bare NiSi(010), in the setting Pnma, whose b is the shortest axis, reaction MoO2Cl2 → MoO2Cl* + Cl*, 1.13 nm² cell, gas at 10 Pa by transition-state theory on rev-vdW-DF2//r2SCAN+rVV10 (remark: this method missed its lab check on sticking probabilities; a higher saddle may lie on the way; a structure isn't fully relaxed; includes a rearrangement of the surface; its electronic state is in doubt; the adsorbed molecule has a nearly broken bond; the path was followed in a higher electronic state; the product can fall back, so it assumes a further step that takes 1 s; the saddle may be that of another motion; the slab has a lower form) → log10 of the net rate per site in s⁻¹ at 150 °C, ignoring competing reactions -3.6, log10 of the net rate per site in s⁻¹ at 250 °C, ignoring competing reactions -0.5, log10 of the net rate per site in s⁻¹ at 350 °C, ignoring competing reactions 0.5, log10 of the net rate per site in s⁻¹ at 450 °C, ignoring competing reactions 0.5
Cl-passivated Si(100)-2×1 with each dimer atom bonded to one Cl, reaction MoOCl4 → MoOCl4 (which only trades Cl with the surface, and is left with no bond to it), 1.18 nm² supercell by optB88-vdW//r2SCAN+rVV10 (remark: r2SCAN+rVV10 missed its lab check on barriers; the saddle covers only part of the step) → activation energy from the adsorbed state 0.97 eV, ΔE‡ relative to the separated reactants 0.38 eV
a-TiO2 (4.1 OH nm⁻²) bearing O-Ru(cymene)(chd·H)* from O-H* + Ru(cymene)(chd) → O-Ru(cymene)(chd·H)*, reaction Ru(cymene)(chd·H)* + H2 → RuH(cymene)(chd·H)* + H* (with that H on an atom that held the fragment, and then RuC16H24 leaves to the gas), 1.46 nm² supercell by rev-vdW-DF2//r2SCAN+rVV10 (remark: not checked against measurements; a lower path may exist; one patch of a glass that a learned potential made) → activation energy from the adsorbed state 1.17 eV, ΔE‡ relative to the separated reactants 1.08 eV
clean platinum (111) surface, reaction C6H9* + H2 → hexyne + H* at a full inhibitor layer of 3-hexyne (bound by hexyne → C6H9* + ½ H2; 3.0 per nm²), 1.67 nm² periodic slab, gas held at 10 Pa by transition-state theory on optB88-vdW//r2SCAN+rVV10 (remark: r2SCAN+rVV10 missed its lab check on layers' densities and losses) → Arrhenius activation energy for reaction from the adsorbed state (250 °C) 0.85 eV, common logarithm of the forward reaction rate coefficient (per second, from the adsorbed state) at 250 °C 2.2, log10 k_r (reverse reaction, k_r in s⁻¹) at 250 °C -0.6, activation energy from the local Arrhenius slope for gaseous product desorption at 250 °C 1.93 eV, base-10 logarithm of the product desorption rate constant in s⁻¹ at 250 °C 1.9, log10 of the reaction probability per impingement at T = 250 °C -9.9